DFT results

[RPBE on r²SCAN geometries] MoN (space group Pnma), Au migration by the interstitial mechanism, axes b < c < a (remark: not checked against measurements; the perfect host can distort, which makes this less sure): Em along [010] = 3.07 eV, in-plane (100) migration barrier, upper bound = 3.40 eV, upper limit on the migration energy for diffusion in all three dimensions = 4.02 eV, transition-state solution energy of Au, highest saddle, vs. elemental bulk Au = 11.76 eV, E_int − E_min, with E_int for the true interstitial and E_min for the lowest-energy form, on a host site = 1.99 eV, migration barrier for purely interstitial diffusion, without occupying a host lattice site = 1.58 eV
[r²SCAN] amorphous In-Ga oxide (In:Ga = 3:1), In atom (with a share of the trapped electrons; neighbours O at 2.16, 2.18, 2.25, 2.44 and 2.52 Å; nearest metal In at 3.24 Å; 2.05 Å from the defect) at an O vacancy (charge 0; the missing O was bonded to 4 In; nearest metals In at 1.8 Å, In at 2.0 Å, In at 2.4 Å, In at 2.6 Å and In at 3.3 Å) (remark: such values missed their lab check, which had only other elements; a learned potential made the glass; it may ionize in a larger cell): ¹¹⁵In NMR quadrupolar coupling parameter C_Q = 281 MHz, electric field gradient asymmetry parameter = 0.16
[HSE06+D3(BJ)//r²SCAN+rVV10] a single Co adatom on bare Si0.5Ge0.5(100), with buckled dimers (p(2×2)), including any reaction with the surface (remark: the same calculation in r2SCAN+rVV10 missed its lab check; an atom lies within the surface; it reacts with the surface, and a lower structure may well be missing): adsorption energy relative to the isolated gas-phase atom (positive = exothermic) = 2.31 eV
[ωB97M-V/SMD//B3LYP-D4] hydrolysis of the Si–N bond in the silicon nitride cluster model SiF3-NHSiH3 by water in aqueous solution, 2 further explicit waters, in pure water, associative path (remark: this method missed its lab check; ωB97M-V's Si-N barriers are far below those from measured etch rates): electronic part (gas phase) of the Gibbs activation barrier at 25 °C = 26.7 kJ/mol, solvation contribution to the Gibbs free energy of activation (implicit solvent, 25 °C) = -42.7 kJ/mol, ΔZPE‡ at 25 °C = 9.9 kJ/mol, thermal enthalpy component of the free energy barrier at 25 °C = -3.2 kJ/mol, entropy correction (-TΔS) to the Gibbs activation energy at 25 °C = 50.3 kJ/mol
[RPBE//rev-vdW-DF2] reaction Hf(CH3O)(MeCp)2(NH3)* → Hf(CH3OH)(MeCp)2(NH2)* on Hf/N-terminated HfN(100) (remark: the path's real top is probably higher; only an estimate, as no saddle converged): Ea from the adsorbed reactant = 0.89 eV
[r²SCAN] amorphous In-Ga mixed oxide with a molar In-to-Ga ratio of 1:5, Ga atom (bonded to 5 O; to 4 O without the defect; 3.76 Å from the defect) at an O vacancy (charge 0; the missing O was bonded to 3 Ga; nearest metals Ga at 1.4 Å, Ga at 1.7 Å, Ga at 2.1 Å, Ga at 3.1 Å and Ga at 3.6 Å) (remark: not checked against measurements; a learned potential made the glass; with the core hole its sign may differ): initial-state contribution to the Ga 1s binding energy shift from the average over Ga atoms in the defect-free film = -0.26 eV, initial-state contribution to the Ga 1s binding energy shift, referenced to the same atom with no defect present = -0.01 eV
[optB88-vdW//rev-vdW-DF2] Al(CH3)3* on I-precovered Mo(110), 5.3 I nm⁻², 1.12 nm² cell (remark: the same calculation in rev-vdW-DF2 missed its lab check on clean surfaces): binding energy to the surface (negative if bound) = -0.61 eV
[r²SCAN+rVV10 on r²SCAN geometries] Ag atom inserted into amorphous InGaZnO4, charge +1, Fermi level at mid-gap, mean over cells' lowest sites (remark: not checked against measurements; a learned potential made the glass): solution energy relative to bulk Ag = -0.10 eV, solution energy relative to a free Ag atom = -3.27 eV
[r²SCAN molecular dynamics] hydroxylated (-111) surface of monoclinic HfO2, with 2.3 terminal and 2.3 bridging OH per nm², recoil ejection of OH from the surface, kick along the outward normal to the group OH as a whole, which has 2 O-Hf bonds to the surface and whose O lies 1.22 Å below the highest atom, 1.31 nm² cell at 0 K, one trajectory after a recoil of 8.009 eV: restoring force on OH at 5.77 fs = 3.59 eV/Å, restoring force on OH at 12.19 fs = 3.45 eV/Å, restoring force on OH at 19.66 fs = 2.54 eV/Å, restoring force on OH at 28.43 fs = 1.73 eV/Å, restoring force on OH at 38.65 fs = 1.07 eV/Å, restoring force on OH at 50.05 fs = 0.67 eV/Å
[r²SCAN] amorphous In-Zn mixed oxide with a molar In-to-Zn ratio of 1:1, O atom (neighbours Zn at 1.92 Å (which has 4 O), Zn at 2.01 Å (4 O), In at 2.22 Å (5 O), In at 2.27 Å (6 O)), defect-free, quenched sample 7 (remark: not checked against measurements; a learned potential made the glass): initial-state contribution to the O 1s binding energy shift from the average over O atoms in the defect-free film = -0.22 eV
[r²SCAN] amorphous In-Zn mixed oxide with a molar In-to-Zn ratio of 2:1, O atom (bonded to 3 In and 1 Zn; 2.99 Å from the defect) at interstitial H (charge -1; as H on metal; nearest metals Zn at 1.7 Å, In at 2.1 Å, In at 3.0 Å, Zn at 3.3 Å and In at 3.9 Å) (remark: not checked against measurements; a learned potential made the glass; usually not the lowest form at this charge; without the cell's charged background, about 0.2 eV higher per unit of positive charge; with the core hole its sign may differ): initial-state contribution to the O 1s binding energy shift from the average over O atoms in the defect-free film = 0.20 eV, initial-state contribution to the O 1s binding energy shift, referenced to the same atom with no defect present = -0.04 eV
[r²SCAN+rVV10] (110) surface of silicon with every outermost atom terminated by a single fluorine atom, etch step (*Si)(*SiF)SiF2 + H2O(g) → (*Si)SiF2(OH) + *SiHF (H2O breaking the Si-Si chain bond; once the site has reacted with 1 F2), 1.25 nm² cell: change in surface-normal dipole per cell at the TS vs. the pre-reaction surface (outward positive) = 0.27 e Å, Hirshfeld atomic charge q(O) of the reacting atom at the TS = -0.14 e, Hirshfeld atomic charge q(H) of the reacting atom at the TS = 0.07 e, shift in the cell's outward dipole moment in the adsorbed-product state, referenced to the surface before the step = 0.20 e Å
[rev-vdW-DF2] bond scission in SiH2I2* yielding SiH2I* + I* on TiSi2(111) (Strukturbericht C54, Si-terminated, 8.8 preadsorbed Si* per nm²), 1.36 nm² cell (remark: not checked against measurements): ΔE_rxn (species adsorbed separately) = -0.65 eV
[r²SCAN+rVV10] amorphous-phase SnO2, one Ar atom, at one cell's lowest site, centred 2.06 Å from the nearest atom of the undisturbed glass, closest contact Ar to O 2.70 Å, at rest (remark: a learned potential made the glass; bonds of the glass change): maximum guest harmonic frequency in the frozen-host approximation = 250 1/cm, rigid-host harmonic frequency ω of guest mode 2 (in descending order of frequency) = 140 1/cm, 3rd highest harmonic frequency from the guest-only partial Hessian = 100 1/cm
[HSE06 ΔSCF] orthorhombic Hf0.5Zr0.5O2(100) on amorphous SiO2, Si atom (bonded to 4 O at 1.58 to 1.69 Å; 2.7 Å from the defect's centre; 1.0 Å into the amorphous SiO2 from the interface) at an O vacancy with added H (charge +1; 0.4 Å into the orthorhombic Hf0.5Zr0.5O2 from the interface) in a stack (remark: atoms' shifts narrowly missed their lab check; one small model of the interface; the alloy is an ordered stand-in; includes a wider rearrangement of the stack; the frozen core made Si's shifts 12% too large in test molecules): silicon 2p binding energy minus its average over the interior of the amorphous SiO2 lacking the defect = 0.49 eV
[DD-PBE0] H_i in a-In-Hf-Zn-O (In:Hf:Zn = 3:1:2) (remark: a learned potential made the glass; not checked against measurements; some of its traps are shallow in r2SCAN, and may ionise in a larger cell): standard deviation of the (+1/-1) charge transition level over sites = 0.21 eV, σ of ε(+1/-1) over sites, after any downhill hop at each charge = 0.19 eV
[ωB97M-V/C-PCM//B3LYP-D4] the aqueous cleavage of the In-As bond of In(OH)2(H2O)-AsH2 (a cluster model of InAs) by OH⁻, no further explicit waters, etchant at 1 mol/L, hydrolysis (remark: this method missed its lab check; includes the metal's uptake of water; the metal may hold too few waters; with so few waters the separated reactants lie too high, so the etchant seems too reactive): complexation free energy at 25 °C (reactant complex minus separated reactants) = -116.4 kJ/mol, G_rel of the first TS (In-O forming, In-As breaking) at 25 °C, referenced to the free reactants = -11.7 kJ/mol, Gibbs energy of the intermediate with respect to the separated reactants at 25 °C, broken-bond species with no new non-water group on the metal = -13.9 kJ/mol, Gibbs free energy of the second transition state (H transfer) relative to the separated reactants at 25 °C = -13.1 kJ/mol, Gibbs free energy of the product complex relative to the separated reactants at 25 °C = -57.7 kJ/mol
[RPBE//rev-vdW-DF2] reaction Si2Cl6* → 2 SiCl3* on Ni-terminated δ-Ni2Si(100) (axes b < a < c) precovered with 22.9 Ni per nm², 1.05 nm² cell (remark: the path may rise further; only an estimate, as no saddle converged; further bonds break past the saddle): transition-state energy relative to the gas-phase reactant = 0.67 eV
[rev-vdW-DF2] Al(C2H5)3F adsorbed on Al-terminated D023-ZrAl3(110): d_min(C–Al), adsorbate C to surface Al = 2.45 Å, d_min(F–Al), adsorbate F to surface Al = 1.82 Å, longest intra-adsorbate Al-C bond length = 2.05 Å, maximum C–C bond distance in the adsorbate = 1.54 Å, d_Al–F of the adsorbed species = 1.88 Å
[r²SCAN+rVV10] (101) face of α-cristobalite SiO2 bearing 2.4 –OSi(CH3)3 and 2.4 –OH groups per square nanometer, band of the Si-O stretch of OH bonded to Si (mixed with the motion of the slab's own bonds; 2 modes per cell) at the reacting site before the step O-H* + HfCl4 → O-HfCl3* + HCl, 1.6 nm² cell (remark: one of several forms of this termination): average length of the stretching bonds = 1.623 Å, Cartesian harmonic force constant k coupling the two atoms along their bond = 27.6 eV/Å², fraction of the band's vibrational character from the assigned motion = 77 %
[r²SCAN] Co substituting for Si at the (114)[1-10] symmetric tilt grain boundary in C11b WSi2, substituting for Si 1.7 Å from the boundary plane, one solute atom per 0.82 nm² (remark: not checked against measurements; may not be fully relaxed): E_seg vs. substitutional solute in bulk WSi2 (E_seg < 0: segregation favored) = -1.22 eV
[r²SCAN+rVV10] H-passivated Ge(100)-(2×1), each dimer atom bonded to one H, reaction Ge-H* + MgCp2 → Ge-Mg(C5H5)* + CpH (ligand exchange on a hydrogen-ended surface), 1.28 nm² cell (remark: not checked against measurements): energy of adsorption before reaction, with negative values for bound states = -0.48 eV, reaction energy from separated reactants to separated products = 0.44 eV, E(adsorbed products) − E(separated reactants), before desorption = -0.07 eV, energy cost of desorbing the gaseous product from the surface = 0.51 eV
[transition-state theory on RPBE with r²SCAN+rVV10's prefactor] single O adatom on the Ir(100) surface (remark: the same calculation in r2SCAN+rVV10 missed its lab check on barriers): per-path rate constant for hopping in the lowest-barrier direction at 25 °C = 1.7e+06 s⁻¹, per-path rate constant for hopping in the lowest-barrier direction at 100 °C = 3.7e+07 s⁻¹, per-path rate constant for hopping in the lowest-barrier direction at 250 °C = 1.3e+09 s⁻¹, per-path rate constant for hopping in the lowest-barrier direction at 400 °C = 9.4e+09 s⁻¹
[r²SCAN] a-In–Ga–Zn–O with cation ratio In:Ga:Zn = 1:4:1, O atom (bonded to 2 In and 2 Ga; to 1 In and 2 Ga without the defect; 2.80 Å from the defect) at an O vacancy holding one H (charge +1; as H on metal; the missing O was bonded to 1 In and 2 Ga; nearest metals Ga at 2.1 Å, In at 2.5 Å, Ga at 2.6 Å, Ga at 3.2 Å and Ga at 3.4 Å) (remark: such values missed their lab check; a learned potential made the glass): ¹⁷O quadrupolar coupling constant C_Q = 2.25 MHz, electric field gradient asymmetry parameter = 0.57
[PBEsol] Ruddlesden-Popper phase Sr5Ti4O13, (001) film clamped to the lattice of LaNiO3, space group Ccce (remark: not checked against measurements): strain-induced energy change ΔE from the zero-stress state = 283.0 meV per formula unit, average in-plane normal stress (positive in tension) = -7.2 GPa, biaxial epitaxial strain η (negative = compressive, positive = tensile) = -2.32 %
[HSE06 on r²SCAN geometries] cubic InP (space group F-43m), P vacancy at the P-core 30° Shockley partial, Burgers vector 1/6⟨112⟩, line along ⟨110⟩, glide plane (111), core structure: glide set, with its core atoms paired along the line, one defect per 16.7 Å of line (remark: not checked against measurements): stable q (core site, EF − EV = Eg/2) = -1 e, most stable charge state in the bulk with the Fermi level at mid-gap = 1 e, bulk defect level (+3/+1) above Ev = 0.28 eV, bulk defect level (+1/-1) above Ev = 1.07 eV
[harmonic transition-state theory on rev-vdW-DF2] dissociation of adsorbed SiCl4 into adsorbed SiCl3 and Cl on Br-covered, Si-terminated tetragonal MoSi2(112) (6.5 Br nm⁻²), 1.24 nm² cell (remark: this method missed its lab check on clean surfaces' barriers; the surface itself rearranges; the layer has a lower arrangement that the search missed; the layer rearranges into a higher form than its reference, and a lower one may exist; may be too fast, as any rise to the separated fragments isn't counted): decadic logarithm of the forward rate coefficient in s⁻¹ at 200 °C = -7.7, decadic logarithm of the forward rate coefficient in s⁻¹ at 300 °C = -4.4, decadic logarithm of the forward rate coefficient in s⁻¹ at 400 °C = -2.0
[r²SCAN] amorphous Ga-Zn mixed oxide with a molar Ga-to-Zn ratio of 1:1, Zn atom (neighbours O at 1.91, 2.07, 2.21 and 2.24 Å; H at 1.68 Å; nearest metal Zn at 2.64 Å; 1.68 Å from the defect) at interstitial H (charge -1; as H on metal; nearest metals Zn at 1.7 Å, Zn at 1.7 Å, Ga at 2.6 Å, Ga at 3.0 Å and Zn at 3.4 Å) (remark: not checked against measurements; a learned potential made the glass; the structure isn't a minimum in HSE06; usually not the lowest form at this charge; without the cell's charged background, about 0.2 eV higher per unit of positive charge; with the core hole its sign may differ): initial-state contribution to the Zn 1s binding energy shift from the average over Zn atoms in the defect-free film = 0.44 eV, initial-state contribution to the Zn 1s binding energy shift, referenced to the same atom with no defect present = 0.12 eV
[r²SCAN] wurtzite GaN (space group P63mc), substitutional P on the N site adjacent to a native Ga interstitial, charge +3, Cs symmetry, local vibrational mode: the 3rd highest of 3, in a phonon gap (remark: its lab check passed, but had no case like this): harmonic vibrational frequency = 414 1/cm
[rev-vdW-DF2] CH3C* → CH3* + C* over the Ni/Si-terminated NiSi(010) surface, axes b < a < c (remark: this method missed its lab check; the barrier may be too low, as DFT didn't follow the whole path): Ea from the adsorbed reactant = 1.34 eV
[rev-vdW-DF2] IrCl(CO)3 adsorbed on Si-terminated IrSi(011) (b < a < c) precovered with 7.6 I nm⁻², 1.57 nm² cell (remark: this method missed its lab check on clean surfaces; an adsorbed state may be short-lived; it may split as it lands; it binds differently on the clean surface): change in adsorption energy relative to the clean surface (positive = weaker binding) = 2.38 eV
[optB86b-vdW on r²SCAN geometries] TaC (space group Fm-3m), Os on C's site (remark: not checked against measurements): solution energy of Os relative to bulk Os and diamond = 6.69 eV